Relaxed structures from a DFT study of these cases:
- TaCl5 adsorbed on a full inhibitor layer of butanethiol (bound by BuSH → C4H9S* + ½ H2; 5.7 per nm²) on bare Ru(0001)
- the reaction TaCl5 → TaCl4* + Cl* at a full inhibitor layer of butanethiol (bound by BuSH → C4H9S* + ½ H2; 5.7 per nm²) on bare Ru(0001)
- the reaction [C4H9S]* + TaCl5 → Cl* + [C4H9S]TaCl4 at a full inhibitor layer of butanethiol (bound by BuSH → C4H9S* + ½ H2; 5.7 per nm²) on bare Ru(0001)
- TaCl5 adsorbed on a full inhibitor layer of butanethiol (bound by BuSH → C4H9S* + ½ H2; 5.7 per nm²), less one molecule per cell, on bare Ru(0001)
- the reaction [C4H9S]* + TaCl5 → Cl* + [C4H9S]TaCl4* at a full inhibitor layer of butanethiol (bound by BuSH → C4H9S* + ½ H2; 5.7 per nm²), less one molecule per cell, on bare Ru(0001)

They can include metastable forms and reference structures, such as a clean host or a free molecule. Learned potentials proposed many of the starting structures, and made any amorphous part.

A slab (C32H72Ru100S8), relaxed in r2SCAN+rVV10 with the first 50 atoms held:
212
Lattice="13.485 0 0 -6.7425 11.6784 0 0 0 27.5" pbc="T T F"
Ru 0 1.557 6
Ru 2.697 1.557 6
Ru 5.394 1.557 6
Ru 8.091 1.557 6
Ru 10.788 1.557 6
Ru -1.349 3.893 6
Ru 1.348 3.893 6
Ru 4.045 3.893 6
Ru 6.742 3.893 6
Ru 9.439 3.893 6
Ru -2.697 6.229 6
Ru 0 6.229 6
Ru 2.697 6.229 6
Ru 5.394 6.229 6
Ru 8.091 6.229 6
Ru -4.046 8.564 6
Ru -1.349 8.564 6
Ru 1.348 8.564 6
Ru 4.045 8.564 6
Ru 6.742 8.564 6
Ru -5.394 10.9 6
Ru -2.697 10.9 6
Ru 0 10.9 6
Ru 2.697 10.9 6
Ru 5.394 10.9 6
Ru 1.348 0.779 8.126
Ru 4.045 0.779 8.126
Ru 6.742 0.779 8.126
Ru 9.439 0.779 8.126
Ru 12.136 0.779 8.126
Ru 0 3.114 8.126
Ru 2.697 3.114 8.126
Ru 5.394 3.114 8.126
Ru 8.091 3.114 8.126
Ru 10.788 3.114 8.126
Ru -1.349 5.45 8.126
Ru 1.348 5.45 8.126
Ru 4.045 5.45 8.126
Ru 6.742 5.45 8.126
Ru 9.439 5.45 8.126
Ru -2.697 7.786 8.126
Ru 0 7.786 8.126
Ru 2.697 7.786 8.126
Ru 5.394 7.786 8.126
Ru 8.091 7.786 8.126
Ru -4.046 10.121 8.126
Ru -1.349 10.121 8.126
Ru 1.348 10.121 8.126
Ru 4.045 10.121 8.126
Ru 6.742 10.121 8.126
Ru 5.385 1.565 10.235
Ru 8.098 1.554 10.243
Ru 10.787 1.562 10.228
Ru -1.358 3.883 10.226
Ru 4.043 3.893 10.243
Ru 6.734 3.899 10.245
Ru 9.446 3.895 10.245
Ru -2.692 6.238 10.237
Ru -0.005 6.231 10.225
Ru 5.399 6.235 10.246
Ru 8.093 6.232 10.247
Ru -4.05 8.569 10.232
Ru 4.049 8.558 10.233
Ru -5.394 10.912 10.249
Ru 0.004 10.902 10.238
Ru 2.706 10.905 10.243
Ru 0.01 1.553 10.265
Ru 2.691 1.557 10.263
Ru 1.354 3.894 10.26
Ru 2.686 6.235 10.268
Ru -1.339 8.551 10.286
Ru 1.337 8.554 10.264
Ru 6.742 8.564 10.254
Ru -2.703 10.907 10.255
Ru 5.396 10.899 10.26
Ru 12.195 0.745 12.349
Ru 1.344 0.783 12.308
Ru 4.025 0.771 12.332
Ru 6.777 0.788 12.296
Ru 9.428 0.763 12.321
Ru 0.022 3.091 12.282
Ru 5.412 3.108 12.315
Ru 10.816 3.123 12.318
Ru 8.087 3.162 12.308
Ru -1.368 5.428 12.272
Ru 1.349 5.443 12.306
Ru 4.039 5.422 12.323
Ru 9.428 5.424 12.314
Ru 6.738 5.471 12.279
Ru -2.735 7.778 12.322
Ru 2.713 7.773 12.328
Ru 5.413 7.768 12.334
Ru 8.059 7.783 12.322
Ru -1.361 10.141 12.308
Ru 1.331 10.135 12.297
Ru 4.045 10.119 12.319
Ru -4.065 10.151 12.323
Ru 6.752 10.16 12.283
Ru 2.652 3.139 12.356
Ru -0.022 7.792 12.557
S 5.469 1.519 14.015
S 10.801 1.54 13.989
S 4.068 8.536 14.023
S -4.113 8.62 14.037
S -0.291 6.076 14.144
S 0.07 9.525 14.095
S 3.493 4.261 14.281
S 8.672 4.364 14.264
H 6.967 6.101 14.708
H -5.435 11.296 14.939
H 2.906 1.479 15.269
C 7.379 5.246 15.265
H -2.339 5.717 15.328
H 2.337 6.087 15.385
H -2.997 10.787 15.429
H 6.566 4.54 15.459
H -1.781 7.39 15.472
C 2.502 5.038 15.641
C -1.477 6.346 15.562
H 1.532 4.538 15.67
C 5.576 1.717 15.845
C 10.732 1.741 15.813
H 7.589 2.481 15.758
C 4.185 8.329 15.848
C 0.689 9.278 15.823
H 1.343 1.914 15.92
H -0.879 2.772 15.852
H 1.032 8.24 15.857
C -4.173 9.047 15.852
H 1.553 9.943 15.889
C -4.984 11.459 15.928
C 2.185 1.233 16.05
H 5.01 2.633 16.043
H 10.071 2.599 15.962
H 4.58 7.32 15.997
C -3.813 10.501 16.106
H 10.247 0.843 16.208
H 12.717 1.064 16.229
H 3.161 8.36 16.225
H 8.298 8.806 16.179
H 6.077 9.291 16.157
H 4.711 10.38 16.213
H 7.48 0.824 16.304
H 5.028 0.876 16.276
H 8.905 6.358 16.263
H -3.482 8.353 16.335
C 6.993 1.804 16.378
C 12.11 1.959 16.398
C 8.066 5.708 16.536
C 5.045 9.38 16.516
H -1.232 8.946 16.706
H -5.759 11.216 16.665
H 4.295 5.22 16.812
H -0.69 10.608 16.795
C 3.261 4.88 16.949
H -0.56 4.96 16.914
C -0.87 6.012 16.906
C -0.353 9.57 16.885
H 2.641 1.434 17.025
H 8.508 4.838 17.035
H 6.738 7.32 17.004
H 0.041 6.597 17.064
H -3.422 10.587 17.13
H 3.321 3.817 17.209
C 7.149 6.438 17.504
H 6.293 5.798 17.747
C 6.974 2.289 17.828
H 2.546 6.709 17.825
C 12.054 2.287 17.889
H 9.003 3.047 17.945
H 6.509 3.283 17.857
H -2.75 5.661 17.888
H 0.557 3.15 18.032
H 11.509 3.228 18.029
H -2.172 7.306 18.033
C 4.984 9.239 18.037
C 2.628 5.651 18.104
C -1.847 6.258 18.053
H 1.972 10.531 18.055
H 1.604 5.297 18.262
H 5.153 8.193 18.311
H 0.657 8.336 18.336
C 0.178 9.322 18.3
H 0.491 1.438 18.423
H 11.464 1.522 18.407
H 6.317 1.639 18.419
H 3.969 9.475 18.374
H 8.842 1.376 18.457
C -0.049 2.382 18.521
C 8.351 2.351 18.474
H 7.013 9.842 18.501
H 5.857 11.174 18.475
H 8.703 7.516 18.567
C 7.866 6.847 18.784
C 5.988 10.126 18.757
C 1.156 10.39 18.769
H 0.65 11.351 18.876
H -0.667 9.274 18.995
H 4.436 5.9 19.277
H 8.271 5.97 19.298
C 3.417 5.524 19.4
C -1.25 5.936 19.416
H 8.29 2.677 19.514
H -0.939 4.891 19.469
H 7.198 7.362 19.477
H -0.109 2.626 19.584
H -0.369 6.552 19.614
H 3.485 4.48 19.716
H 1.606 10.135 19.731
H 5.881 10.055 19.841
H -1.968 6.113 20.219
H 2.95 6.089 20.211

A slab (C32Cl5H72Ru100S8Ta), relaxed in r2SCAN+rVV10 with the first 50 atoms held:
218
Lattice="13.485 0 0 -6.7425 11.6784 0 0 0 30" pbc="T T F"
Ru 0 1.557 6
Ru 2.697 1.557 6
Ru 5.394 1.557 6
Ru 8.091 1.557 6
Ru 10.788 1.557 6
Ru -1.349 3.893 6
Ru 1.348 3.893 6
Ru 4.045 3.893 6
Ru 6.742 3.893 6
Ru 9.439 3.893 6
Ru -2.697 6.229 6
Ru 0 6.229 6
Ru 2.697 6.229 6
Ru 5.394 6.229 6
Ru 8.091 6.229 6
Ru -4.046 8.564 6
Ru -1.349 8.564 6
Ru 1.348 8.564 6
Ru 4.045 8.564 6
Ru 6.742 8.564 6
Ru -5.394 10.9 6
Ru -2.697 10.9 6
Ru 0 10.9 6
Ru 2.697 10.9 6
Ru 5.394 10.9 6
Ru 1.348 0.779 8.126
Ru 4.045 0.779 8.126
Ru 6.742 0.779 8.126
Ru 9.439 0.779 8.126
Ru 12.136 0.779 8.126
Ru 0 3.114 8.126
Ru 2.697 3.114 8.126
Ru 5.394 3.114 8.126
Ru 8.091 3.114 8.126
Ru 10.788 3.114 8.126
Ru -1.349 5.45 8.126
Ru 1.348 5.45 8.126
Ru 4.045 5.45 8.126
Ru 6.742 5.45 8.126
Ru 9.439 5.45 8.126
Ru -2.697 7.786 8.126
Ru 0 7.786 8.126
Ru 2.697 7.786 8.126
Ru 5.394 7.786 8.126
Ru 8.091 7.786 8.126
Ru -4.046 10.121 8.126
Ru -1.349 10.121 8.126
Ru 1.348 10.121 8.126
Ru 4.045 10.121 8.126
Ru 6.742 10.121 8.126
Ru -0.015 1.553 10.238
Ru 2.704 1.558 10.248
Ru 5.386 1.555 10.246
Ru 8.107 1.554 10.247
Ru 10.794 1.55 10.226
Ru -1.354 3.882 10.238
Ru 6.732 3.897 10.245
Ru 9.448 3.89 10.246
Ru -2.687 6.225 10.244
Ru -0.007 6.23 10.226
Ru 5.384 6.236 10.223
Ru 8.081 6.237 10.229
Ru -4.045 8.569 10.23
Ru 4.048 8.565 10.239
Ru 6.741 8.554 10.239
Ru -5.394 10.909 10.238
Ru 0.005 10.906 10.243
Ru 2.718 10.897 10.245
Ru 5.38 10.908 10.246
Ru 1.348 3.894 10.265
Ru 4.041 3.886 10.261
Ru 2.678 6.239 10.263
Ru -1.327 8.557 10.28
Ru 1.337 8.559 10.257
Ru -2.689 10.923 10.273
Ru 1.373 0.785 12.27
Ru 6.789 0.777 12.294
Ru 9.455 0.786 12.336
Ru -0.024 3.094 12.318
Ru 5.398 3.128 12.319
Ru 10.785 3.112 12.318
Ru 2.679 3.165 12.326
Ru 8.071 3.157 12.294
Ru -1.366 5.434 12.278
Ru 4.027 5.442 12.32
Ru 1.352 5.455 12.307
Ru 6.769 5.455 12.282
Ru 9.435 5.458 12.292
Ru -2.711 7.766 12.297
Ru 2.729 7.779 12.323
Ru 5.414 7.751 12.301
Ru 8.096 7.792 12.296
Ru -4.051 10.114 12.282
Ru -1.338 10.141 12.315
Ru 1.343 10.136 12.294
Ru 4.045 10.121 12.348
Ru 6.747 10.122 12.288
Ru 12.179 0.757 12.406
Ru 4.029 0.78 12.502
Ru -0.013 7.819 12.534
S -4.045 8.521 14.035
S 5.628 1.545 14.082
S 7.992 4.724 14.119
S -0.276 6.147 14.128
S 4.099 8.422 14.055
S 0.114 9.518 14.11
S 10.241 1.858 14.261
S 3.449 4.247 14.288
Cl 2.445 0.615 14.367
Cl 6.738 10.19 14.7
Ta 12.312 0.644 14.842
Cl -0.21 2.877 14.751
H -2.369 5.861 15.247
H 6.224 5.83 15.311
H 1.308 4.535 15.398
H 8.384 2.746 15.504
H 6.191 4.084 15.537
C -1.475 6.418 15.538
H -1.705 7.484 15.508
C 6.837 4.966 15.57
H 4.847 0.002 15.711
C 2.336 4.667 15.712
H 3.874 6.785 15.703
C 5.08 1.067 15.786
C 9.22 2.103 15.769
C 4.026 7.856 15.825
H 1.049 8.083 15.771
H 7.96 8.068 15.817
C -4.451 8.259 15.819
C 0.777 9.141 15.802
H 4.144 1.609 15.91
H 1.676 9.756 15.86
H 8.843 1.103 15.977
H 2.472 5.719 15.962
H -3.928 7.343 16.1
H 3.108 8.309 16.191
Cl 3.971 11.092 16.161
H -4.506 10.352 16.317
H 2.541 2.713 16.555
H 5.964 7.393 16.611
H 5.621 9.107 16.564
H -1.129 8.89 16.732
C -4.106 9.422 16.726
H 10.235 3.696 16.815
H -0.761 4.873 16.827
C 5.181 8.136 16.771
H -3.02 9.543 16.787
H -0.487 10.511 16.833
Cl 0.133 0.779 16.948
H 6.948 0.822 16.861
C 6.009 1.376 16.942
H 11.056 2.155 16.903
H 6.274 2.435 16.94
C 10.062 2.618 16.922
C 2.675 3.752 16.876
C 7.552 5.133 16.895
C -0.92 5.954 16.865
H 8.069 6.095 16.916
C -0.214 9.458 16.898
H 8.321 4.37 17.012
H 0.065 6.401 17.042
H 3.733 3.878 17.152
H 0.76 3.72 17.828
H 5.752 5.747 17.881
H -2.811 5.785 17.887
C -1.846 6.286 18.034
H -2.064 7.361 18.042
H 7.701 9.192 18.037
H 2.344 9.901 18.047
C 1.785 3.992 18.092
H 6.14 4.067 18.122
C 6.581 5.066 18.069
H 2.713 7.326 18.101
C -4.691 9.195 18.119
C 5.282 1.012 18.241
H 4.28 1.452 18.216
C 4.725 8.146 18.245
H 9.33 1.192 18.323
C 9.43 2.282 18.269
H 8.414 2.687 18.324
H 1.777 5.057 18.347
C 0.314 9.159 18.301
H -1.62 11.607 18.26
H 3.93 6.108 18.446
H 0.597 8.104 18.364
H -4.398 8.203 18.487
H 4.362 9.152 18.47
C 3.645 7.144 18.641
C 1.487 10.035 18.707
H 1.212 11.089 18.664
H -4.513 11.258 18.736
H 5.609 8.001 18.874
H -0.51 9.292 19.011
H 2.162 2.106 19.079
C -4.256 10.265 19.111
C 2.224 3.175 19.297
H -3.175 10.231 19.273
H 11.269 2.368 19.403
C 10.257 2.78 19.444
H 10.34 3.869 19.431
H -0.997 4.812 19.38
C 7.24 5.415 19.396
C -1.243 5.875 19.372
H 7.649 6.428 19.369
C 5.987 1.445 19.52
H 7.005 1.058 19.578
H 6.047 2.533 19.596
H 3.256 3.406 19.577
H 8.061 4.73 19.622
H -0.321 6.427 19.57
H 3.418 7.226 19.706
H 1.815 9.815 19.725
H -4.743 10.133 20.08
H 1.59 3.373 20.165
H 6.527 5.365 20.221
H -1.931 6.067 20.198
H 5.443 1.085 20.396
H 9.812 2.493 20.398

A slab (C28ClH63Ru100S7), relaxed in r2SCAN+rVV10 with the first 50 atoms held:
199
Lattice="13.485 0 0 -6.7425 11.6784 0 0 0 30" pbc="T T F"
Ru 0 1.557 6
Ru 2.697 1.557 6
Ru 5.394 1.557 6
Ru 8.091 1.557 6
Ru 10.788 1.557 6
Ru -1.349 3.893 6
Ru 1.348 3.893 6
Ru 4.045 3.893 6
Ru 6.742 3.893 6
Ru 9.439 3.893 6
Ru -2.697 6.229 6
Ru 0 6.229 6
Ru 2.697 6.229 6
Ru 5.394 6.229 6
Ru 8.091 6.229 6
Ru -4.046 8.564 6
Ru -1.349 8.564 6
Ru 1.348 8.564 6
Ru 4.045 8.564 6
Ru 6.742 8.564 6
Ru -5.394 10.9 6
Ru -2.697 10.9 6
Ru 0 10.9 6
Ru 2.697 10.9 6
Ru 5.394 10.9 6
Ru 1.348 0.779 8.126
Ru 4.045 0.779 8.126
Ru 6.742 0.779 8.126
Ru 9.439 0.779 8.126
Ru 12.136 0.779 8.126
Ru 0 3.114 8.126
Ru 2.697 3.114 8.126
Ru 5.394 3.114 8.126
Ru 8.091 3.114 8.126
Ru 10.788 3.114 8.126
Ru -1.349 5.45 8.126
Ru 1.348 5.45 8.126
Ru 4.045 5.45 8.126
Ru 6.742 5.45 8.126
Ru 9.439 5.45 8.126
Ru -2.697 7.786 8.126
Ru 0 7.786 8.126
Ru 2.697 7.786 8.126
Ru 5.394 7.786 8.126
Ru 8.091 7.786 8.126
Ru -4.046 10.121 8.126
Ru -1.349 10.121 8.126
Ru 1.348 10.121 8.126
Ru 4.045 10.121 8.126
Ru 6.742 10.121 8.126
Ru 8.106 1.549 10.239
Ru 0.004 1.554 10.242
Ru 5.393 1.561 10.237
Ru -1.353 3.883 10.235
Ru 6.738 3.896 10.246
Ru 9.448 3.884 10.245
Ru -0.003 6.23 10.228
Ru 5.396 6.238 10.236
Ru 8.084 6.235 10.238
Ru -4.049 8.567 10.235
Ru 4.051 8.57 10.235
Ru 6.738 8.562 10.248
Ru -2.704 10.899 10.245
Ru 0.002 10.907 10.243
Ru 2.709 10.91 10.232
Ru 2.687 1.557 10.252
Ru 10.783 1.553 10.258
Ru 1.345 3.898 10.261
Ru 4.047 3.894 10.25
Ru -2.69 6.232 10.253
Ru 2.687 6.237 10.272
Ru -1.327 8.549 10.279
Ru 1.343 8.553 10.265
Ru -5.388 10.909 10.265
Ru 5.388 10.906 10.264
Ru 1.342 0.79 12.318
Ru 4.047 0.769 12.294
Ru 6.791 0.786 12.31
Ru 9.457 0.778 12.292
Ru 12.138 0.79 12.328
Ru -0.011 3.075 12.305
Ru 5.399 3.096 12.321
Ru 8.125 3.133 12.308
Ru 10.791 3.104 12.285
Ru 2.69 3.158 12.328
Ru -1.369 5.42 12.291
Ru 1.362 5.446 12.314
Ru 4.048 5.426 12.316
Ru 9.467 5.419 12.309
Ru 6.755 5.453 12.318
Ru -2.722 7.777 12.309
Ru 2.72 7.78 12.333
Ru 5.425 7.775 12.327
Ru 8.081 7.803 12.309
Ru -1.355 10.148 12.3
Ru 1.329 10.143 12.293
Ru 6.741 10.126 12.271
Ru -4.054 10.161 12.331
Ru 4.039 10.167 12.34
Ru -0.006 7.799 12.549
S 5.373 1.462 14.047
S -4.079 8.562 14.03
S 4.109 8.596 14.015
S 8.046 4.643 14.079
S -0.23 6.086 14.12
S 0.085 9.513 14.097
Cl 0.02 1.549 14.312
S 3.547 4.262 14.278
H 2.46 6.18 15.297
H -2.188 5.787 15.444
H 5.38 10.687 15.403
H -1.611 7.463 15.518
C 4.537 1.032 15.643
H 3.539 1.47 15.553
H 6.502 3.755 15.613
C 2.646 5.155 15.626
C -1.311 6.417 15.61
H -2.303 11.621 15.606
C 7.566 3.97 15.729
H 1.713 10.119 15.678
H 8.108 3.027 15.842
H 1.687 4.654 15.769
H 7.929 7.996 15.798
C -4.477 8.163 15.784
H 1.345 8.378 15.787
C 4.42 8.818 15.817
C 0.913 9.381 15.751
H 6.48 9.385 15.782
H -3.987 7.205 15.969
C 5.523 9.83 16.069
H 4.657 7.823 16.204
H 3.47 9.143 16.245
H -4.509 10.182 16.528
H 4.505 5.505 16.646
H 7.352 5.893 16.655
H -2.969 9.362 16.734
H -0.502 10.638 16.741
C -4.054 9.217 16.785
H 6.31 1.187 16.856
C 5.262 1.509 16.883
H 5.275 2.601 16.901
C 7.841 4.934 16.863
H -0.308 5.057 16.929
C 3.507 5.105 16.877
H 8.917 5.137 16.918
C -0.626 6.106 16.922
H -0.826 8.923 16.912
C -0.025 9.666 16.904
H 0.285 6.706 17.021
H 3.66 4.059 17.171
C 5.563 10.316 17.525
H 2.549 10.652 17.707
H 6.532 10.793 17.699
H 4.815 11.104 17.659
H 2.753 6.917 17.755
H -2.443 5.75 18.015
C 4.581 0.978 18.139
H 3.53 1.292 18.134
C 2.907 5.872 18.051
C -1.54 6.364 18.117
H -1.878 7.406 18.097
H -2.175 11.563 18.096
H 8.016 0.077 18.201
H 6.264 4.273 18.162
C 7.351 4.396 18.204
H 7.925 8.716 18.222
C -4.47 8.788 18.191
H 1.915 5.468 18.276
C 0.682 9.67 18.261
H 7.765 3.394 18.37
H -4.099 7.775 18.38
H 5.941 8.344 18.383
H 1.155 8.694 18.427
C 1.719 10.778 18.404
H 4.281 8.889 18.557
C 5.321 9.226 18.566
H -0.076 9.778 19.044
H 4.773 6.224 19.1
H -4.344 10.741 19.13
H 7.318 6.312 19.221
C 3.781 5.809 19.296
C -3.991 9.72 19.293
H -2.899 9.752 19.335
C 5.247 1.433 19.43
C 7.72 5.306 19.367
H 2.14 10.802 19.411
H 6.294 1.121 19.465
H 5.227 2.522 19.522
H -0.511 5.043 19.498
H 8.805 5.399 19.463
C -0.863 6.077 19.451
H 3.914 4.775 19.625
H 0.002 6.729 19.595
H 5.54 9.585 19.573
H 3.345 6.369 20.126
H 4.745 1.015 20.305
H 7.331 4.925 20.314
H -1.545 6.237 20.288
H -4.351 9.392 20.27
